Calculations on C4HClN2S2 (No. 14) (under 1.5 GPa pressure) with LDA yield a calculated band gap of 1.2 eV.